DFT results

Y<sub>4</sub>AsSe<sub>3</sub> [Cmmm]; r²SCAN; D(E<sub>F</sub>) 0.42 per eV per atom
Pd8In2Ge [Immm]; r²SCAN; D(E<sub>F</sub>) 0.35 per eV per atom
Ce<sub>3</sub>Cr<sub>2</sub>N<sub>6</sub> [I4/mmm]; r²SCAN; D(E<sub>F</sub>) 0.63 per eV per atom
Sc<sub>2</sub>Mg<sub>3</sub>Ag [Pmm2]; r²SCAN; D(E<sub>F</sub>) 0.83 per eV per atom
Sc<sub>5</sub>ZnIn<sub>4</sub> [P4/mmm]; r²SCAN; D(E<sub>F</sub>) 0.50 per eV per atom
Hf<sub>2</sub>O [Pnnm]; r²SCAN; D(E<sub>F</sub>) 0.25 per eV per atom
Pd<sub>14</sub>AgTe [Amm2]; r²SCAN; D(E<sub>F</sub>) 1.15 per eV per atom
SrCa<sub>3</sub>Zn [Cm]; r²SCAN; D(E<sub>F</sub>) 0.71 per eV per atom
Li<sub>3</sub>NpTi<sub>2</sub>Se<sub>6</sub> [C2/m]; r²SCAN; D(E<sub>F</sub>) 0.19 per eV per atom
Gd2OsB6 [Pbam]; r²SCAN; D(E<sub>F</sub>) 0.054 per eV per atom
Hf<sub>3</sub>PdN [Cmcm]; r²SCAN; D(E<sub>F</sub>) 0.43 per eV per atom
ThTiSi<sub>3</sub> [P6<sub>3</sub>/mmc]; r²SCAN; D(E<sub>F</sub>) 0.53 per eV per atom
Mg<sub>5</sub>Pd<sub>10</sub>Si<sub>16</sub> [F-43m]; r²SCAN; D(E<sub>F</sub>) 0.20 per eV per atom
Hf4ZnIn2 [Cmmm]; r²SCAN; D(E<sub>F</sub>) 0.61 per eV per atom
Nb<sub>2</sub>V<sub>3</sub>Ir [P6<sub>3</sub>/mmc]; r²SCAN; D(E<sub>F</sub>) 0.89 per eV per atom
Ta<sub>2</sub>Nb<sub>5</sub>Pd<sub>2</sub> [P-1]; r²SCAN; D(E<sub>F</sub>) 0.91 per eV per atom
Zr6MnP2 [P-62m]; r²SCAN; D(E<sub>F</sub>) 0.58 per eV per atom
Cu<sub>6</sub>AmO<sub>8</sub>Cl [Fm-3m]; r2SCAN+U; D(E<sub>F</sub>) 0.15 per eV per atom
Zr<sub>2</sub>FePd<sub>9</sub> [P4/mmm]; r²SCAN; D(E<sub>F</sub>) 0.16 per eV per atom
Mg<sub>5</sub>Pt<sub>4</sub>Ga [P4/mmm]; r²SCAN; D(E<sub>F</sub>) 0.32 per eV per atom
Ce<sub>2</sub>Pt<sub>2</sub>Cd [P4/mbm]; r²SCAN; D(E<sub>F</sub>) 1.17 per eV per atom
Ti<sub>6</sub>Pd<sub>5</sub>Au [Immm]; r²SCAN; D(E<sub>F</sub>) 0.78 per eV per atom
YScMg [P4/nmm]; r²SCAN; D(E<sub>F</sub>) 0.67 per eV per atom
BaLaPd<sub>2</sub>In<sub>4</sub> [Amm2]; r²SCAN; D(E<sub>F</sub>) 0.55 per eV per atom
Ti<sub>2</sub>NbPt<sub>3</sub> [Imma]; r²SCAN; D(E<sub>F</sub>) 0.67 per eV per atom
Ba<sub>3</sub>LaY<sub>2</sub>Te<sub>6</sub> [C2/m]; r2SCAN+rVV10; D(E<sub>F</sub>) 0.48 per eV per atom
TaNb<sub>2</sub>Rh<sub>5</sub> [Pbam]; r²SCAN; D(E<sub>F</sub>) 0.82 per eV per atom
PtAuInTe<sub>3</sub> [Cmcm]; r2SCAN+rVV10; D(E<sub>F</sub>) 0.33 per eV per atom
LaMnCuGe<sub>2</sub> [I-4m2]; r²SCAN; D(E<sub>F</sub>) 0.39 per eV per atom
Au<sub>12</sub>In<sub>3</sub>Sn [Pmm2]; r²SCAN; D(E<sub>F</sub>) 0.29 per eV per atom
CaNiRhSi<sub>2</sub> [I-4m2]; r²SCAN; D(E<sub>F</sub>) 0.55 per eV per atom
Ca<sub>2</sub>Mg<sub>3</sub>Au<sub>2</sub>Ga [Cm]; r²SCAN; D(E<sub>F</sub>) 0.47 per eV per atom